First-principles data

Ni$_4$Rh$_5$ (I4/mmm) by r²SCAN => C$_{abs}$/V of a small sphere in water (400–700 nm) 9.3 μm²/μm³, C$_{abs}$/V of a small sphere in water (700–1350 nm) 2.2 μm²/μm³
NbNi$_4$Rh (F-43m) by r²SCAN => C$_{abs}$/V of a small sphere in water (400–700 nm) 9.3 μm²/μm³, C$_{abs}$/V of a small sphere in water (700–1350 nm) 3.0 μm²/μm³
Hf$_2$TiNiRh$_2$Al$_3$ (Amm2) by r²SCAN => C$_{abs}$/V of a small sphere in water (400–700 nm) 12 μm²/μm³, C$_{abs}$/V of a small sphere in water (700–1350 nm) 3.9 μm²/μm³
MoNiRhPt (I-4m2) by r²SCAN => C$_{abs}$/V of a small sphere in water (400–700 nm) 5.6 μm²/μm³, C$_{abs}$/V of a small sphere in water (700–1350 nm) 2.7 μm²/μm³
Y$_2$Ir$_5$Ga$_4$ (Fmmm) by r²SCAN => C$_{abs}$/V of a small sphere in water (400–700 nm) 18 μm²/μm³, C$_{abs}$/V of a small sphere in water (700–1350 nm) 4.9 μm²/μm³
Pd$_6$Au$_5$Al (Cmmm) by r²SCAN => C$_{abs}$/V of a small sphere in water (400–700 nm) 20 μm²/μm³, C$_{abs}$/V of a small sphere in water (700–1350 nm) 4.8 μm²/μm³
SrCaAgSn (F-43m) by r²SCAN => C$_{abs}$/V of a small sphere in water (400–700 nm) 20 μm²/μm³, C$_{abs}$/V of a small sphere in water (700–1350 nm) 7.4 μm²/μm³
NdRhSn (P-62m) by r²SCAN => C$_{abs}$/V of a small sphere in water (400–700 nm) 12 μm²/μm³, C$_{abs}$/V of a small sphere in water (700–1350 nm) 5.8 μm²/μm³
Ca5Mg3 (I4/mcm) by r²SCAN => C$_{abs}$/V of a small sphere in water (400–700 nm) 78 μm²/μm³, C$_{abs}$/V of a small sphere in water (700–1350 nm) 3.1 μm²/μm³
CaCuIn (P-62m) by r²SCAN => C$_{abs}$/V of a small sphere in water (400–700 nm) 26 μm²/μm³, C$_{abs}$/V of a small sphere in water (700–1350 nm) 4.9 μm²/μm³
BaAg$_2$Au (R3m) by r²SCAN => C$_{abs}$/V of a small sphere in water (400–700 nm) 30 μm²/μm³, C$_{abs}$/V of a small sphere in water (700–1350 nm) 5.9 μm²/μm³
Ca$_2$RhPt$_3$Sn$_4$ (P-4m2) by r²SCAN => C$_{abs}$/V of a small sphere in water (400–700 nm) 27 μm²/μm³, C$_{abs}$/V of a small sphere in water (700–1350 nm) 5.0 μm²/μm³
Sc2Ga8Al (P4/mmm) by r²SCAN => C$_{abs}$/V of a small sphere in water (400–700 nm) 8.9 μm²/μm³, C$_{abs}$/V of a small sphere in water (700–1350 nm) 2.7 μm²/μm³
HfZrCu$_2$Ge$_4$ (P4mm) by r²SCAN => C$_{abs}$/V of a small sphere in water (400–700 nm) 13 μm²/μm³, C$_{abs}$/V of a small sphere in water (700–1350 nm) 4.9 μm²/μm³
LuNi$_2$O$_4$ (Fd-3m) by r²SCAN+U => C$_{abs}$/V of a small sphere in water (400–700 nm) 16 μm²/μm³, C$_{abs}$/V of a small sphere in water (700–1350 nm) 13 μm²/μm³
NpRh$_3$H (Pm-3m) by r²SCAN => C$_{abs}$/V of a small sphere in water (400–700 nm) 11 μm²/μm³, C$_{abs}$/V of a small sphere in water (700–1350 nm) 5.9 μm²/μm³
Ba$_3$Sn$_4$Bi (I4/mcm) by r²SCAN => C$_{abs}$/V of a small sphere in water (400–700 nm) 16 μm²/μm³, C$_{abs}$/V of a small sphere in water (700–1350 nm) 5.4 μm²/μm³
PrSn$_2$ (Cmmm) by r²SCAN => C$_{abs}$/V of a small sphere in water (400–700 nm) 16 μm²/μm³, C$_{abs}$/V of a small sphere in water (700–1350 nm) 5.2 μm²/μm³
Sb$_2$Se (P2/m) by r²SCAN+rVV10 => C$_{abs}$/V of a small sphere in water (400–700 nm) 8.1 μm²/μm³, C$_{abs}$/V of a small sphere in water (700–1350 nm) 2.7 μm²/μm³
Ba$_2$Au$_3$Ga$_4$Sb (P-4m2) by r²SCAN => C$_{abs}$/V of a small sphere in water (400–700 nm) 17 μm²/μm³, C$_{abs}$/V of a small sphere in water (700–1350 nm) 5.2 μm²/μm³
Ta$_2$NiS$_6$ (C2/m) by r²SCAN+rVV10 => C$_{abs}$/V of a small sphere in water (400–700 nm) 8.2 μm²/μm³, C$_{abs}$/V of a small sphere in water (700–1350 nm) 3.9 μm²/μm³
IrPd$_3$B$_2$ (C2/m) by r²SCAN => C$_{abs}$/V of a small sphere in water (400–700 nm) 17 μm²/μm³, C$_{abs}$/V of a small sphere in water (700–1350 nm) 5.4 μm²/μm³
Ca$_2$NiPtP$_2$ (Pmc2$_1$) by r²SCAN => C$_{abs}$/V of a small sphere in water (400–700 nm) 14 μm²/μm³, C$_{abs}$/V of a small sphere in water (700–1350 nm) 2.3 μm²/μm³
CeAu4Si2 (Cmmm, No. 65) by r²SCAN => C$_{abs}$/V of a small sphere in water (400–700 nm) 18 μm²/μm³, C$_{abs}$/V of a small sphere in water (700–1350 nm) 5.7 μm²/μm³
RbPt$_3$ (Pmmn) by r²SCAN => C$_{abs}$/V of a small sphere in water (400–700 nm) 13 μm²/μm³, C$_{abs}$/V of a small sphere in water (700–1350 nm) 2.7 μm²/μm³
Sr$_2$Ag$_4$InGe$_3$ (P-4m2) by r²SCAN => C$_{abs}$/V of a small sphere in water (400–700 nm) 29 μm²/μm³, C$_{abs}$/V of a small sphere in water (700–1350 nm) 5.3 μm²/μm³
Ca$_2$LaRh (Pnma) by r²SCAN => C$_{abs}$/V of a small sphere in water (400–700 nm) 26 μm²/μm³, C$_{abs}$/V of a small sphere in water (700–1350 nm) 6.7 μm²/μm³
Ti$_2$MnCo (Fm-3m) by r²SCAN => C$_{abs}$/V of a small sphere in water (400–700 nm) 7.6 μm²/μm³, C$_{abs}$/V of a small sphere in water (700–1350 nm) 3.8 μm²/μm³
Cr$_3$Ni (Pm-3n) by r²SCAN => C$_{abs}$/V of a small sphere in water (400–700 nm) 8.8 μm²/μm³, C$_{abs}$/V of a small sphere in water (700–1350 nm) 3.9 μm²/μm³
rhodium germanide (RhGe) (P2$_1$/c) by r²SCAN => C$_{abs}$/V of a small sphere in water (400–700 nm) 11 μm²/μm³, C$_{abs}$/V of a small sphere in water (700–1350 nm) 3.7 μm²/μm³
Nd$_2$Ni$_2$In (P4/mbm) by r²SCAN => C$_{abs}$/V of a small sphere in water (400–700 nm) 17 μm²/μm³, C$_{abs}$/V of a small sphere in water (700–1350 nm) 5.3 μm²/μm³
BaNbAs (P4/nmm) by r²SCAN+rVV10 => C$_{abs}$/V of a small sphere in water (400–700 nm) 14 μm²/μm³, C$_{abs}$/V of a small sphere in water (700–1350 nm) 9.2 μm²/μm³